Bromine in an interstitial position (Br(i)) in ruthenium metal [P63/mmc] (most stable site, Br next to 4 Ru, Br taken from Br2 gas) was studied in r²SCAN+rVV10 on rescaled r²SCAN geometries (remark: not checked against measurements; the small cell strains the interstitial, raising its energy), where its solution energy without ZPE correction equals 9.48 eV and its dissolution energy with r2SCAN zero-point correction equals 9.54 eV.
Within optB86b-vdW on r²SCAN geometries, substitutional copper on the ruthenium site (Cu(Ru)) in ruthenium monoaluminide [Pm-3m] (remark: not checked against measurements) is found to have a solution energy of Cu relative to bulk Cu and bulk Ru of 0.23 eV.
an interstitial Ru atom in a-SiO2 with an OH:Si ratio of 1:6 (charge +3, Fermi level at mid-gap, mean over cells' lowest sites) was studied in r2SCAN meta-GGA (remark: not checked against measurements; the glass is a bond-switching model), where its insertion energy relative to bulk Ru equals 9.24 eV and its formation energy with μ_Ru set to the energy of an isolated Ru atom equals 2.97 eV.
an extra Sn atom in amorphous sp²-bonded BN (charge 0, mean over cells' lowest sites) was studied in r2SCAN meta-GGA (remark: not checked against measurements; the glass is a bond-switching model; the guest binds to a flaw of the glass in some cells; an electronic state is unsure; the glass settled further in some cells), where its insertion energy relative to bulk Sn equals 0.86 eV and its formation energy with μ_Sn set to the energy of an isolated Sn atom equals -2.27 eV.
Within PBEsol on r²SCAN geometries, titanium in an interstitial position (Ti(i)) in molybdenum mononitride [Pnma] (remark: not checked against measurements; the perfect host can distort, which makes this less sure) is found to have an E_sol(Ti) vs. bulk Ti of 5.58 eV.
an extra Al atom in amorphous WN (relaxed from the largest voids, mean over sites) was studied in PBEsol on r²SCAN geometries (remark: not checked against measurements; a learned potential made the glass), where its insertion energy relative to bulk Al equals -0.93 eV.
Within r2SCAN meta-GGA, substitutional tungsten on the scandium site (W(Sc)) in scandium trialuminide [Pm-3m] (rich limits set by the pure elements or spontaneous vacancies, ignoring other compounds) (remark: not checked against measurements) is found to have a heat of solution of bulk tungsten at the Al-rich limit of 0.37 eV and a heat of solution of bulk tungsten at the Sc-rich limit of 2.33 eV.
Within HSE06 on r²SCAN geometries, Cu_i in amorphous SiO2 (charge +1, Fermi level at mid-gap, mean over cells' lowest sites) (remark: not checked against measurements; a learned potential made the glass) is found to have a formation energy with μ_Cu set to the energy of an isolated Cu atom of -1.68 eV.